Calculated properties

According to DFT (PBEsol), WCr3(110) (Fm-3m, cubic) (4.1 Å film) has an average DOS within approximately ±0.2 eV of the Fermi level of 1.252 states/eV per atom.
At the DFT (r2SCAN) level, MgTiIrPt(100) (I-4m2, tetragonal) (10.3 Å film) shows an average DOS within approximately ±0.2 eV of the Fermi level of 0.706 states/eV per atom.
At the DFT (PBEsol) level, Mn6Ga5Al(010) (Cmmm, orthorhombic) (11.4 Å film) shows an average DOS within approximately ±0.2 eV of the Fermi level of 0.657 states/eV per atom, a spin polarization P close to the Fermi level of -2.96 % and a highest spin magnetic moment among all atomic sites of 2.947 μ_B.
According to HISS, MgFeRhPt(110) (F-43m, cubic) (8.6 Å film) (remark: doubtful: the cells may be in different spin or electronic states, so their differences needn't come from the stated change) has an average DOS within approximately ±0.2 eV of the Fermi level of 0.190 states/eV per atom, a spin polarization P close to the Fermi level of 3.26 % and a highest spin magnetic moment among all atomic sites of 3.745 μ_B.
At the DFT (PBEsol) level, Fe4Pd3Ni(010) (C2/m, monoclinic) (5.4 Å film) shows an average DOS within approximately ±0.2 eV of the Fermi level of 0.973 states/eV per atom, a spin polarization P close to the Fermi level of -67.56 % and a highest spin magnetic moment among all atomic sites of 3.132 μ_B.
According to MS-PBEl, CaPdBi (F-43m, cubic) has an average DOS within approximately ±0.2 eV of the Fermi level of 0.684 states/eV per atom and an average vF of 4.945 10⁵ m/s.
According to rev-vdW-DF2, HfGeTe (P4/nmm, tetragonal) has an average DOS within approximately ±0.2 eV of the Fermi level of 0.196 states/eV per atom.
At the rev-vdW-DF2 level, LaIr4B4(001) (P4_2/n, tetragonal) (7.9 Å film) shows an average DOS within approximately ±0.2 eV of the Fermi level of 0.416 states/eV per atom.